DFT results

Task: estimate the r2SCAN result for the point defect Re_Zr (3-fold site) in hexagonal ZrO in P-62m (substituted fraction x = 1/18).
Answer: length of lattice vector a 5.285 Å, c-axis length 3.175 Å and change in cell volume per atom -0.544 %

Task: estimate the PBEsol+SOC result for W substituting for Cu in Cu3N in Pm-3m (1 in 24) (remark: doubtful: the moment doesn't fit the electron count, so bands are partly filled on this k-mesh).
Answer: total spin moment ms of the cell 1.334 μB, largest on-site spin moment 0.726 μB and max. abs. orbital moment on a single atom 0.281 μB

Q: What does PBEsol give for Heusler VCo2Ga(110) (8.0-Å-thick slab)?
A: The total magnetic moment per atom is 0.01 μB/atom.

Task: estimate the LDA result for the neutral point defect Se_Te in WSeTe in Pmmn (24-atom supercell, referenced to the pure elements).
Answer: defect formation energy -0.72 eV

Q: What does rigid-ion Morse (force field) give for BaSr2Sc2O6 in I4/mmm?
A: The V/N is 16.2 Å³/atom.

Task: estimate the r2SCAN result for the neutral point defect Vac_Sb in TaPd9Sb2 in P4/mmm (24-site supercell).
Answer: mean outward NN displacement Δr around the defect -0.034 Å and displacement d_max of the most displaced host atom 0.127 Å

Q: What does HISS give for MgPtPd4(010) in Cmmm (11.6-Å-thick slab)?
A: The DOS near EF (about ±0.2 eV) is 0.642 states/eV per atom.

Task: estimate the PBEsol+DMFT result for the (11-20) surface of Cr2AlC in R3m (5.6 Å film).
Answer: largest lasting magnetic moment of any d shell in the paramagnetic regime 2.521 μB and largest unscreened (instantaneous) d-shell local moment 2.990 μB

Task: estimate the LDA result for a two-dimensional crystal of HgB2C8N8 in P-3m1 (2-layer slab).
Answer: computed lowest direct bandgap 4.396 eV

Q: What does LDA give for a neutral O vacancy (next to 4 In) in In3AlO6 in P-6m2 (30-atom cell)?
A: The computed largest energy gap near the Fermi level is 1.378 eV and the computed energy separation between the highest filled and lowest empty states is 1.378 eV.

Task: estimate the HISS result for Ca3Ga4Si2(110) in C2/m (7.8-Å-thick slab).
Answer: DOS near EF (about ±0.2 eV) 0.367 states/eV per atom

Q: What does HSE06 give for the point defect Mn_Ru (14-fold site) in Ru2PtNiAl4 in P4mm (substituted fraction x = 1/8)?
A: The substitutional energy is 1.24 eV.

Q: What does r2SCAN give for the neutral point defect Si_Ge (site 5 of 7) in Ge7Si4C in Cm (36-atom supercell, referenced to the pure elements)?
A: The defect formation energy is -0.09 eV.

Task: estimate the PBEsol result for the point defect Ag_Rh (next to 8 In and 6 Rh) in Rh5AuIn4 in P4/mmm (substituted fraction x = 1/20).
Answer: substitutional energy 1.07 eV

Task: estimate the r2SCAN+SOC result for a neutral N vacancy (next to 3 Mo and 3 Nb) in ZrNb2MoN4 in P3m1 (32-atom cell).
Answer: DOS near EF (about ±0.4 eV) 0.414 states/eV per atom

Task: estimate the HSE06 result for Sn2As2Te5 in P-3m1.
Answer: computed largest energy gap near the Fermi level 0.284 eV and computed energy separation between the highest filled and lowest empty states 0.284 eV

Q: What does r2SCAN give for In6GaBi2(100) in C2/m (9.2-Å-thick slab)?
A: The E_vac − EF is 4.05 eV.

Q: What does PBEsol give for the (101) surface of Zr3NbCu2 in P4/mmm (9.3 Å film)?
A: The DOS near EF (about ±0.2 eV) is 1.313 states/eV per atom.

Q: What does rMS-RPBEl give for ScAg3P2O8 in C2/m?
A: The V/N is 13.4 Å³/atom.

Task: estimate the r2SCAN result for PuCl3(0001) in P63/m (8.3-Å-thick slab) (remark: doubtful).
Answer: E_vac − EF 5.53 eV

Q: What does rVV10 give for the neutral point defect Va_S (next to 2 Sn and 1 V) in VSnPtS6 in Cm (27-site supercell)?
A: The mean outward NN displacement Δr around the defect is 0.214 Å and the displacement d_max of the most displaced host atom is 0.554 Å.

Task: estimate the r2SCAN result for Y5Cu4Ga in P4/mmm.
Answer: length of lattice vector a 3.482 Å, c-axis length 17.46 Å, density 6.028 g/cm^3, mean nearest-neighbor separation 3.008 Å and separation of the closest pair of atoms 2.996 Å

Q: What does r2SCAN+rVV10 give for the (0001) surface of Ni3AuSb8 in R-3 (7.3 Å film)?
A: The E_surf is 1.30 J m⁻².

Q: What does PBEsol give for TiMo2RuN4 in P-3m1 (remark: without LO-TO splitting)?
A: The ω_max(Γ) is 573 cm^-1.